bare Mo(110) vs. amorphous Si3N4, NH2 and NH densities 4.3 and 4.3 nm⁻², initial uptake of MoCl5 after the inhibitor trichloro(propyl)silane (100 Pa; a layer with a one-molecule gap in each cell wherever it stays), precursor at 10 Pa / transition-state theory on optB88-vdW//r2SCAN+rVV10 (no better than guessing on published processes) (remark: r2SCAN+rVV10 missed its lab check on sticking probabilities; first steps on ideal surfaces, not a film's selectivity; one patch of a glass that a learned potential made; the slab has a lower form; this approach missed its lab check on selectivity; uptake on Mo(110) may be too high; uptake on Si3N4 is rough) / log10 of the uptake selectivity for Mo(110) over Si3N4 (ratio of rates) at 250 °C: 10.2 / log10 of the uptake selectivity for Mo(110) over Si3N4 (ratio of rates) at 400 °C: 9.2